Calculated properties

We ran PBEsol on GeSi<sub>3</sub>(010) surface (Pmc2<sub>1</sub>, no. 26) (H-capped slab of thickness 6.7 Å) and found that its VBM depth below vacuum is 4.6 eV.
When CdZnMg<sub>8</sub>O<sub>10</sub> (R-3m, no. 166) is calculated with PBE, the heat of formation is -2.4 eV/atom.
We ran PBEsol on a Ti dopant on a Sb site in NaLiSbNbO<sub>6</sub> (R3, no. 146) (substitution level 1/4) (remark: doubtful) and found that its total magnetization of the cell is 0.098 μB and its maximum local spin moment is 0.007 μB.
When TaNbC2 (P4/mmm) is calculated with PBEsol, the V/N is 11 Å³ per atom.
We ran MACE-MPA-0 (machine-learned potential) on Sn2Pt2S3Se3Te2 (Pm) (remark: doubtful: it relaxed to a cell whose proportions differ from the given one's by over 8%) and found that its heat of formation is -0.3 eV/atom.
When GaInS<sub>2</sub> (P6<sub>3</sub>mc, no. 186) is calculated with LDA (remark: without LO-TO splitting), the top zone-centre optical mode is 333 cm-1.
When ZnMg<sub>2</sub>STe<sub>2</sub>(11-20) surface (P3m1, no. 156) (slab thickness = 6.5 Å) is calculated with HSE06@PBE, the calculated minimum direct band gap is 2.858 eV.
We ran PET-MAD-S 1.6 (machine-learned potential) on Sc4AlInN6 (Cm) and found that its max. Γ phonon freq. (computed cell) is 635.6 cm-1 and its mixing enthalpy with respect to C2/m Sc<sub>2</sub>InN<sub>3</sub> and C2/m Sc<sub>2</sub>AlN<sub>3</sub> is 0.407 meV per atom.